DFT results

## β-Si3N4(0001) with 6.0 OH and 6.0 NH per nm², reaction C4H12NSi* + H2O → C4H13NOSi + H* at a full inhibitor layer of bis(dimethylamino)dimethylsilane (bound by SiMe2(NMe2)2 + H* → SiC4H12N* + C2H7N; 2.0 per nm²), 1.50 nm² cell
r2SCAN+rVV10 results
remark: the slab has a lower form
length of the new H-N bond in the product: 1.02 Å
length of the new H-O bond in the product: 0.97 Å

## protonolysis reaction MoF6 + (CH3)2NNH2 → Mo(CH3N(CH3)NH)F5 + HF in the gas phase
r2SCAN-D4//ωB97X-D3(BJ) results
remark: the same calculation in ωB97M-V missed its lab check on activation energies
activation enthalpy at 298 K (from separated reactants, singlet path): 17.7 kJ/mol

## the gas-phase dissociative electron attachment e⁻ + MoCl2(NCMe) → MoCl(NCMe) + Cl⁻, NCMe: acetonitrile
ωB97M-V//ωB97X-D3(BJ) results
remark: not checked against measurements; a ground state's spin is unsure
thermochemical threshold energy at 0 K: 0.61 eV

## clean NiSi(010) (Pnma setting, b the shortest axis), surface Si atom (bonded to 4 Ni and Si, and to C of the adsorbate; 0.1 Å above the adsorbate-free surface's top heavy atom) beside reacted CF3COOH (split into OH (on Si) and C2F3O (on Ni and Si)), adsorbate coverage of 0.89 per nm²
RPBE ΔSCF on r2SCAN+rVV10 geometries results
remark: its lab check passed, but had no case like this; the thin slab distorts; the surface is metastable, as it has a lower form; other products may be lower
core-level Si 2p3/2 binding energy (from the Fermi level, calibrated to one measured line): 99.20 eV
core-level Si 2p3/2 binding-energy shift (relative to the substrate's own line): -0.48 eV

## clean TiN(100) slab, adsorbed product of the step MoO2Cl* → MoO2* + Cl* (earlier: MoO2Cl2 dissociates at its bond to Cl), adsorbate coverage of 0.86 per nm²
r2SCAN on r2SCAN+rVV10 geometries results
remark: the product may have lower forms
work function with the adsorbate: 4.70 eV

## Rh in Fm-3m, No. 225, (111) cleavage through a layer of substitutional Si on Rh sites, silicon sheet concentration 4.0/nm², equivalent to 1 in every 4 primitive planar cells, neutral supercell, split at an interlayer distance of 2.19 Å
r2SCAN+rVV10 on r2SCAN geometries results
remark: not checked against measurements
change in the rigid work of separation per Si atom (from the pure crystal's): -0.43 eV
peak traction (in rigid separation, estimated at r2SCAN's peak opening): 35.6 GPa
relative change in the peak traction (from the pure crystal's, estimated at r2SCAN's peak opening): -4.1 %

## isolated neutral Ar–Nb atom pair, lowest electronic state found, relative to the separated-atom limit
scalar-relativistic PBE0 results
remark: not checked against measurements
interaction energy (1.2 Å apart): 57.53 eV
interaction energy (1.3 Å apart): 39.14 eV
interaction energy (1.4 Å apart): 26.83 eV
interaction energy (1.5 Å apart): 18.47 eV
interaction energy (1.6 Å apart): 12.59 eV
interaction energy (1.8 Å apart): 5.549 eV

## bond scission of adsorbed MoOCl$_2$ that gives MoOCl* and Cl* on molybdenum (321)
harmonic transition-state theory on optB88-vdW//rev-vdW-DF2 results
remark: the same calculation in rev-vdW-DF2 missed its lab check on barriers; no saddle, as the path falls straight to the products
log10 of the forward rate constant in s⁻¹ (200 °C): 13.0
log10 of the forward rate constant in s⁻¹ (300 °C): 13.1
log10 of the forward rate constant in s⁻¹ (400 °C): 13.1
log10 of the backward rate constant in s⁻¹ (300 °C, per site at unit coverages): 6.6

## P21/c-phase ZrO$_2$ with 3.12% of cation sites Al, 3.12% of cation sites Ga and 1.56% of O sites vacant to compensate charge, 0 GPa, Zr$_{30}$AlGaO$_{63}$ quasirandom supercell, single configuration
DFT-LDA results
remark: not checked against measurements
mean optical permittivity: 5.19

## bare Si0.5Ge0.5(100), with buckled dimers (p(2×2)), reaction PH2(tBu) → PH(tBu)* + H* (PH2(tBu) = (tert-butyl)phosphine), 1.22 nm² cell
r2SCAN+rVV10 results
remark: one random arrangement of the alloy
P-Si distance at the transition state (a bond that the reaction forms): 2.27 Å
H-Ge distance at the transition state (a bond that the reaction forms): 1.93 Å
P-H distance at the transition state (a bond that the reaction breaks): 1.65 Å
lower bound on the transition state's imaginary frequency: 789 cm-1
zero-point correction to the transition-state energy (relative to the separated reactants): -0.05 eV

## gas-phase reaction CH3CHCO → CH3CH + CO
RPBE//PBE0-D3(BJ) results
remark: not checked against measurements
reaction enthalpy at 298 K: 311.2 kJ/mol

## gas-phase formation of Nb(OOH)F$_4$ and HF from NbF$_5$ and H$_2$O$_2$ by protonolysis
transition-state theory with Eckart tunneling on ωB97M-V//ωB97X-D3(BJ) results
remark: this method missed its lab check on rates
log10 of the rate constant in cm³ molecule⁻¹ s⁻¹ (100 °C, high-pressure limit): -17.1
log10 of the rate constant in cm³ molecule⁻¹ s⁻¹ (200 °C, high-pressure limit): -16.4
log10 of the rate constant in cm³ molecule⁻¹ s⁻¹ (300 °C, high-pressure limit): -15.9
log10 of the rate constant in cm³ molecule⁻¹ s⁻¹ (400 °C, high-pressure limit): -15.5

## the gas-phase dissociation ZnCl2(OMe2) → ZnCl(OMe2) + Cl
r2SCAN-D4//ωB97X-D3(BJ) results
remark: not checked against measurements
bond dissociation energy at 0 K: 4.60 eV

## perovskite SrTiO$_3$ with 3 Ti replaced by Sn in a supercell of 8 formula units, a single unstressed quasi-random cell
DFT (PBEsol) results
remark: not checked against measurements
energy relative to 0.625 perovskite SrTiO3 + 0.375 perovskite SrSnO3: 36.3 meV per formula unit

## alpha-Al$_2$O$_3$ in R-3c, No. 167, defect pair of an O self-interstitial and a C atom occupying an Al lattice site (O$_{i}$–C$_{Al}$), charge 0, spin 1/2, about C1 symmetry, nucleus: O with 1 C at 1.32 Å and 2 Al at 1.93 to 1.98 Å, 3.45 Å from the atom with the most spin
r2SCAN on HSE06 geometries results
remark: this charge is never the stable one; the sign means little, as η is near 1
quadrupole coupling eQVzz/h of ¹⁷O: 7.95 MHz

## otherwise H-terminated Si(110), band of the Ge-Si stretch of SiH3 bonded to Ge (2 modes per cell) at the reacting site after the step Si2H6(g) → SiH3* + SiH3* (at two bonded surface atoms (bare Ge and bare Ge)), 1.3 nm² surface cell
r2SCAN+rVV10 results
remark: not checked against measurements; this method's intensities are noisy on Si and Ge, and weak ones by twofold or more; the product may have lower forms
infrared intensity (per cell, field normal to the surface): 0.0 km/mol

## 180° DW on (100) in o-ZrO$_2$ (Pca21), with the tetragonal pattern reversed and the polar layers in register, strained across the polar axis by -3% along a and 0% along b
LDA on r2SCAN+rVV10 geometries results
remark: not checked against measurements
wall energy: 170.1 mJ/m²
barrier for the whole wall to move one step (with oxygen crossing the cation plane): 48.2 mJ/m²

## F occupying the oxygen site in amorphous 1:3:6 In-Ga-Zn oxide, O site with initial bond lengths O–Zn = 1.92 and 1.97 Å, O–Ga = 2.03 Å, O–In = 2.23 Å
HISS results
remark: a learned potential made the glass; not checked against measurements; one site in one model; a lower form of another sort isn't counted
reaction energy of filling the O vacancy (negative if favourable) (from ½F2, charge 0 when empty and +1 when filled, Fermi level at the conduction band minimum): -4.11 eV

## BaTiO$_3$ (perovskite), (110) thin film, 0% in-plane biaxial strain, R3m, pseudocubic setting with a ≤ b, single domain, clamped cell, 0 K
DFT-LDA results
remark: the same calculation in r2SCAN+rVV10 missed its lab check; seems to include a switch that may be irreversible; the cell is polar, so this may be a frozen ferroelectric's response; r2SCAN+rVV10 missed a lab check of how strain shifts anatase's soft mode
polarization induced by 1 MV/cm (normal to the film, in the softer sense): 52.53 μC/cm²
energy density stored at 1 MV/cm (normal to the film, in the softer sense): 3.77 J/cm³

## gas-phase dissociative electron attachment e⁻ + InF3(SMe2) → InF3⁻ + Me2S
B2GP-PLYP-D3(BJ)//ωB97X-D3(BJ) results
remark: not checked against measurements
thermochemical threshold energy at 0 K: -1.12 eV

## SiMe3(OMe) adsorbed on dried amorphous SiO2, with strained, exposed Si and 1.4 free OH per nm², adsorbed without dissociation, 0.69/nm²
r2SCAN+rVV10 results
remark: one small patch, and a learned potential made the glass; the surface is metastable, as it has a lower form
deformation energy of the surface: 1.05 eV
deformation energy of the adsorbate: 0.28 eV
interaction energy of the deformed adsorbate and surface: -2.86 eV
nonlocal dispersion term of the adsorption energy: -0.42 eV

## Ni(100) + 16.7 H/nm² (adsorbed on the bare surface), removal of one surface atom as Ni(g), 0.96 nm² supercell
r2SCAN+rVV10 results
remark: not checked against measurements; an upper bound
removal energy (at the easiest site found, with any ligands taken from the surface): 5.48 eV

## gas-phase reaction Cd(OMe)2 → Cd(OMe) + OMe
PBE0-D3(BJ) results
Cd-O distance to the leaving ligand in the reactant: 1.959 Å
total Wiberg-Mayer bond order to the leaving ligand: 0.48
relaxed force constant of the bond that breaks: 290 N/m
Bader charge on the leaving ligand in the reactant: -0.59 e
electronic dissociation energy to unrelaxed fragments: 274 kJ/mol

## hydroxylated m-HfO$_2$(-111) (2.3 terminal OH and 2.3 μ-OH per nm²), band of the O-H stretch of OH bonded to Hf (one mode per cell) at the reacting site before the step O-H* + SiMe3Cl → O-SiMe3* + HCl, 1.3 nm² surface cell
rev-vdW-DF2 results
remark: not checked against measurements
infrared intensity (per cell, field normal to the surface): 12 km/mol

## tetragonal (P42/nmc) Hf0.5Zr0.5O2 with Ce on 12.5% of the cation sites, clamped to the polar phase's (001) plane at -2% biaxial strain, in its own lowest orientation, one quasi-random Hf14Zr14Ce4O64 cell
r2SCAN+rVV10 results
remark: not checked against measurements
shortest edge of the pseudocubic cell: 4.991 Å
middle edge of the pseudocubic cell: 5.183 Å
longest edge of the pseudocubic cell: 5.241 Å

## the aqueous reaction H2O + P(O)(OH)2(OP(O)(OH)2) → H3PO4 + H3PO4, undissociated molecules at 1 mol/L in pure water, no explicit solvent
DLPNO-CCSD(T)/CBS//B3LYP-D4 plus ωB97M-V/SMD solvation results
remark: checked against only a few measurements
Gibbs energy of reaction at 25 °C: -26.2 kJ/mol

## dissociation of NO$_3$ into NO$_2$ and O in the gas phase, parent molecule: the neutral radical of the nitrato ligand
B2GP-PLYP-D3(BJ)//ωB97X-D3(BJ) results
remark: not checked against measurements
bond dissociation energy at 0 K: 1.88 eV

## lone sodium atom on a free-standing one-layer 1H-MoSe$_2$ membrane with a small pore of two neighbouring missing Se columns
RPBE on r2SCAN+rVV10 geometries results
remark: not checked against measurements
barrier to pass through the sheet from where it lands: 2.26 eV

## gas-phase dissociative ionization e⁻ + i-C3F7CN → i-C3F7⁺ + CN + 2 e⁻, parent molecule: heptafluoroisobutyronitrile
r2SCAN-D4//ωB97X-D3(BJ) results
thermochemical threshold energy at 0 K: 14.48 eV

## YF3(010), ligand transfer F* + SiCl2(CH3)2 → Cl* + SiFCl(CH3)2, which hands Cl to a top Y atom (originally bonded to 8 F), 1.66 nm² cell
transition-state theory on HSE06-D3(BJ)//r2SCAN+rVV10 results
remark: r2SCAN+rVV10 missed its lab check on barriers; a higher saddle may lie on the way; the saddle covers only a later part of the step
log10 of the rate of crossing the barrier in s⁻¹ (from the gas at 1 Torr, per free site, 150 °C): 1.0
log10 of the rate of crossing the barrier in s⁻¹ (from the gas at 1 Torr, per free site, 250 °C): 0.9
log10 of the rate of crossing the barrier in s⁻¹ (from the gas at 1 Torr, per free site, 350 °C): 0.9
log10 of the rate constant of crossing the barrier in s⁻¹ (from the adsorbed state, 150 °C): 5.8
log10 of the rate constant of crossing the barrier in s⁻¹ (from the adsorbed state, 250 °C): 7.0
log10 of the rate constant of crossing the barrier in s⁻¹ (from the adsorbed state, 350 °C): 7.9

## surface-bound NH$_2$ on IrSi (011) in the b < a < c axis setting, Si-terminated
RPBE//rev-vdW-DF2 results
remark: the same calculation in rev-vdW-DF2 missed its lab check
formation energy (against NH3(g) and H2(g)): -0.58 eV

## gaseous SiPhF2, name: difluoro(phenyl)silicon
binary-encounter-Bethe (BEB) theory on Hartree-Fock orbitals with an ωB97M-V threshold results
remark: not checked against measurements
peak total electron-impact ionization cross section: 16.0 Å²
electron energy at the peak of the ionization cross section: 82 eV